DFT results

1. reaction Co(acac)* + H* → Co* + Hacac* on Co/Si-terminated CoSi(100), Hacac: acetylacetone (enol), acac: acetylacetonate: RPBE//rev-vdW-DF2 (remark: this method puts whole depositions too far uphill) ΔEr (each adsorbed species calculated separately) 0.65 eV
2. bare W(110) surface, reaction [CH3S]* + Mo(CO)6 → [CH3S]Mo(CO)5* + CO at a full inhibitor layer of methanethiol (bound by MeSH → CH3S* + ½ H2; 8.1 per nm²), 1.48 nm² cell: optB88-vdW//r2SCAN+rVV10 (remark: not checked against measurements; a product has no bond to the surface, and might desorb) reaction energy from the separated reactants to the adsorbed products 1.04 eV, reaction energy from the separated reactants to the separated products 1.27 eV
3. elementary step RhCl(PF3)2* + * → Rh(PF3)2* + Cl* on Rh(211): RPBE//rev-vdW-DF2 (remark: this method puts whole depositions too far uphill; a bond is so stretched that an adsorbate may be little more than its pieces) ΔEr (each adsorbed species calculated separately) -0.83 eV
4. reaction Ta((CH3)3CN)(N(CH3)2)2(NH3)* → Ta((CH3)3CN)(HN(CH3)2)(N(CH3)2)(NH2)* on N-terminated ε-TaN(10-11): r2SCAN+rVV10//rev-vdW-DF2 (remark: this method puts whole depositions too far uphill) ΔEr (each adsorbed species calculated separately) -0.31 eV
5. reaction Mo((CH3)3CN)2(N(CH3)2)2* → Mo(CH3C(CH2)(CH3)N)((CH3)3CN)(N(CH3)2)2* + H* on Mo(110): r2SCAN+rVV10//rev-vdW-DF2 (remark: this method puts whole depositions too far uphill) ΔEr (each adsorbed species calculated separately) -0.50 eV
6. bare Cu(111) surface, reaction BuCHCH2 → C6H11* + H* (by C-H scission; BuCHCH2 = 1-hexene), 0.88 nm² cell: rev-vdW-DF2//r2SCAN+rVV10 (remark: not checked against measurements) reaction energy to the adsorbed products relative to the separated reactants (annealed surface) -0.26 eV
7. 1 ML H(fcc)/Ru(0001), reaction Ru(EtCp)2 → C14H17Ru* + H* (by C-H scission; Ru(EtCp)2 = bis(ethylcyclopentadienyl)ruthenium), 1.01 nm² cell: optB88-vdW//r2SCAN+rVV10 (remark: not checked against measurements) reaction energy from the separated reactants to the adsorbed products 0.69 eV
8. amorphous SiO2 surface bearing 4.1 OH groups per nm², reaction O-H* + SiH3(NSi2H6) → O-SiH3* + disilazane, 1.45 nm² cell: ωB97M-V//r2SCAN+rVV10 (remark: not checked against measurements; one patch of a glass that a learned potential made; the slab has a lower form) reaction energy from the separated reactants to the adsorbed products -1.10 eV, reaction energy from the separated reactants to the separated products -0.48 eV, energy of desorption of the volatile product 0.62 eV
9. organosilicate glass (SiCOH) with one methyl group to each Si (modelled as Si22C22O33H66), reaction Si-O + H2O → Si-OH + H-O of one molecule with one Si-O bond, lowest found in a search over such bonds: PBE0-D3(BJ) on r2SCAN+rVV10 geometries (remark: the same calculation in r2SCAN+rVV10 missed its lab check on reaction energies; the glass is a bond-switching model) energy change on reaction, starting from the free gas and the gas-free glass (negative when favoured) -0.53 eV
10. Al(N(CH3)2)2(acac)* → Al(N(CH3)2)(acac)* + N(CH3)2* on the Al/Ir-terminated IrAl(110) surface, acac: acetylacetonate: RPBE//rev-vdW-DF2 (remark: this method puts whole depositions too far uphill) ΔEr (each adsorbed species calculated separately) -1.12 eV
11. Rh(PF3)2* → Rh(PF3)* + PF3* on Al/Rh-terminated RhAl(110): RPBE//rev-vdW-DF2 (remark: this method puts whole depositions too far uphill) ΔEr (each adsorbed species calculated separately) -0.01 eV
12. reaction Cu(hfac)* → Cu* + hfac* on Al-terminated θ-CuAl2(001), hfac: hexafluoroacetylacetonate: optB88-vdW//rev-vdW-DF2 (remark: this method puts whole depositions too far uphill; the surface itself rearranges) ΔEr (each adsorbed species calculated separately) -0.40 eV